First-principles data

Formula; System; Functional; Remark; Activation energy from the adsorbed reactant [eV]
Si2H6* → SiH3SiH2* + H* on Ru(0001) already carrying 5.9 × 10¹⁴ Cl adatoms/cm²; periodic surface cell of 1.02 square nanometres; RPBE//rev-vdW-DF2; "an adsorbate has partly split; it may split as it lands"; 0.06